First-principles data

A sheet of NbWReS6 (+1% uniaxial strain in its plane, at right angles to a shortest lattice vector) was studied in DFT (PBE), where its in-plane lateral strain equals -0.231 %.

Within DFT (PBEsol), a sheet of MoReTe4 (+1.6% uniaxial strain along a shortest lattice vector) is found to have an in-plane lateral strain of -0.632 %.

Within DFT (PBE), a 2D sheet of SnPt2SSe5 (uniaxially strained in-plane by +1%, normal to a shortest lattice vector) is found to have an in-plane lateral strain of -0.203 %.

A 2D sheet of MoReS3Se (uniaxial ε = -0.75% along the shortest lattice translation) was studied in DFT (PBEsol), where its in-plane lateral strain equals 0.197 %.

Within DFT (PBEsol), a 2D sheet of GaTe (gallium telluride) (uniaxially strained in-plane by +2%, normal to a shortest lattice vector) is found to have an in-plane lateral strain of -0.359 %.

A sheet of Mo2SeS3 (+1.6% uniaxial strain along a shortest lattice vector) was studied in DFT (PBEsol), where its in-plane lateral strain equals -0.374 %.

A 2D sheet of ordered HfS1.5Se0.5 (uniaxially strained in-plane by +0.75%, normal to a shortest lattice vector) was studied in DFT (PBE), where its in-plane lateral strain equals -0.135 %.

Within DFT (PBE), a 2D sheet of ordered Hf0.5Ti0.5SeTe (uniaxial ε = +0.5% along the shortest lattice translation) is found to have an in-plane lateral strain of -0.113 %.

Within DFT-LDA, a 2D sheet of NbW2S6 (uniaxial ε = +1.2% along the shortest lattice translation) is found to have an in-plane lateral strain of -0.269 %.

Within DFT (PBE), a sheet of SnGeBi4Te8 (+0.75% uniaxial strain in its plane, at right angles to a shortest lattice vector) is found to have an in-plane lateral strain of -0.174 %.

A 2D sheet of SnMoSe4 (uniaxially strained in-plane by +0.8%, normal to a shortest lattice vector) was studied in DFT (PBE), where its in-plane lateral strain equals -0.321 %.

Within DFT (PBEsol), a 2D sheet of PdTa2S5Se (uniaxial ε = +3% along the shortest lattice translation) is found to have an in-plane lateral strain of -0.414 %.

Within DFT (PBEsol), a 2D sheet of HfSnSeS3 (uniaxial ε = +1% along the shortest lattice translation) is found to have an in-plane lateral strain of -0.273 %.

A 2D sheet of BiSb5Se3Te6 (uniaxial ε = +0.75% along the shortest lattice translation) was studied in DFT (PBEsol), where its in-plane lateral strain equals -0.174 %.

A 2D sheet of MnI2 (manganese(II) iodide) (uniaxial ε = -2% along the shortest lattice translation) was studied in DFT (PBEsol), where its in-plane lateral strain equals 0.560 %.

Within DFT (PBEsol), a 2D sheet of GeSe (germanium selenide) (uniaxial ε = +4.8% along the shortest lattice translation) is found to have an in-plane lateral strain of -2.827 %.

Within DFT (PBE), a 2D sheet of WTe2 (tungsten ditelluride) (uniaxially strained in-plane by +2%, normal to a shortest lattice vector) is found to have an in-plane lateral strain of -0.724 %.

Within DFT (PBEsol), a sheet of W2MoS6 (+1.6% uniaxial strain in its plane, at right angles to a shortest lattice vector) is found to have an in-plane lateral strain of -0.322 %.

Within DFT (PBEsol), a 2D sheet of VWS2Se2 (uniaxially strained in-plane by +4%, normal to a shortest lattice vector) is found to have an in-plane lateral strain of -0.810 %.

Within DFT (PBEsol), a 2D sheet of PbCl2 (lead chloride) (uniaxial ε = +1% along the shortest lattice translation) (remark: doubtful) is found to have an in-plane lateral strain of 0.261 %.

Within DFT (PBEsol), a sheet of YCI (+2.25% uniaxial strain along a shortest lattice vector) is found to have an in-plane lateral strain of -0.367 %.

A sheet of V2O5 (-1.5% uniaxial strain along a shortest lattice vector) was studied in DFT (PBE), where its in-plane lateral strain equals 1.378 %.

Within DFT (PBEsol), a 2D sheet of VSnSe4 (uniaxially strained in-plane by -1%, normal to a shortest lattice vector) is found to have an in-plane lateral strain of 0.242 %.

A 2D sheet of ordered TiSnS3.5Se0.5 (uniaxial ε = +0.8% along the shortest lattice translation) was studied in DFT (PBEsol), where its in-plane lateral strain equals -0.294 %.

Within DFT (PBEsol), a 2D sheet of ordered W0.5Mo0.5S2 (uniaxially strained in-plane by +3%, normal to a shortest lattice vector) is found to have an in-plane lateral strain of -0.594 %.

Within DFT (PBEsol), a 2D sheet of ordered MoSe0.5Te1.5 (uniaxially strained in-plane by +1%, normal to a shortest lattice vector) is found to have an in-plane lateral strain of -0.196 %.

A 2D sheet of NbSnS4 (uniaxially strained in-plane by -0.75%, normal to a shortest lattice vector) was studied in DFT (PBEsol), where its in-plane lateral strain equals 0.177 %.

Within DFT (PBEsol), a sheet of Ge4P2BrCl (+1.5% uniaxial strain in its plane, at right angles to a shortest lattice vector) is found to have an in-plane lateral strain of -0.214 %.

A 2D sheet of AlTaSe2Te2 (uniaxial ε = -1.5% along the shortest lattice translation) was studied in DFT (PBEsol), where its in-plane lateral strain equals 0.342 %.

A 2D sheet of W2MoS5Se (uniaxial ε = +1% along the shortest lattice translation) was studied in DFT (PBEsol), where its in-plane lateral strain equals -0.200 %.

Within DFT (r2SCAN), a sheet of WReS4 (+2% uniaxial strain along a shortest lattice vector) is found to have an in-plane lateral strain of -1.051 %.

A sheet of Hf2ZrS4Se2 (+0.8% uniaxial strain along a shortest lattice vector) was studied in DFT (r2SCAN), where its in-plane lateral strain equals -0.154 %.